Computed values

DFT (r2SCAN) run on Sc4IrPt2Zn [R-3m], Zr substituting for Sc (8-fold site), 1 in 16 finished: substitution energy = 0.61 eV
DFT-PBEsol run on cubic K2NaIrH6 [Fm-3m, #225], titanium dopant on an iridium site (Ti_Ir), site fraction 1/4 finished: substitution energy = 2.32 eV
hybrid DFT (HSE06) run on TiNiP [Pnma], Pt substituting for Ni, 1 in 8 finished: substitution energy = 0.38 eV
PET-OMAD-S (machine-learned potential) run on tetragonal Rh3In [I4/mmm, #139], zinc dopant on an indium site (Zn_In), site fraction 1/8 finished: substitution energy = 0.07 eV
DFT (LDA) run on monoclinic Sb6Se4Te5 [C2/m, #12], chlorine dopant on a selenium site (Cl_Se) (3-fold site), site fraction 1/12 (remark: doubtful: it includes the strain energy of another functional's geometry) finished: substitution energy = -0.43 eV
PET-OMat-S (machine-learned potential) run on monoclinic ZrSbSe [C2/m, #12], germanium dopant on an antimony site (Ge_Sb), site fraction 1/10 finished: substitution energy = 0.20 eV
DFT (r2SCAN) run on monoclinic NaLaFeWO6 [P2_1, #4], lutetium dopant on a lanthanum site (Lu_La), site fraction 1/4 finished: substitution energy = 0.41 eV
PET-OMat-S (machine-learned potential) run on trigonal Ti3Fe8Al [P3m1, #156], manganese dopant on a titanium site (Mn_Ti) (next to 1 Al, 12 Fe and 3 Ti), site fraction 1/9 finished: substitution energy = 1.19 eV
r2SCAN-L run on Pb5STe4 [C2/m], Bi substituting for Pb (next to 6 Te), 1 in 15 (remark: doubtful: it includes the strain energy of another functional's geometry) finished: substitution energy = 1.27 eV
DFT (LDA) run on ScRuAl5 [P4/mmm], Pt substituting for Ru, 1 in 4 (remark: doubtful: it includes the strain energy of another functional's geometry) finished: substitution energy = -1.01 eV
mBEEF run on monoclinic PbBiO2Cl [P2_1/m, #11], arsenic dopant on a bismuth site (As_Bi), site fraction 1/8 (remark: doubtful: it includes the strain energy of another functional's geometry) finished: substitution energy = 0.31 eV
DFT (r2SCAN) run on trigonal Fe6Co5Pt [P-3m1, #164], aluminum dopant on an iron site (Al_Fe) (next to 8 Co and 6 Fe), site fraction 1/18 finished: substitution energy = -0.76 eV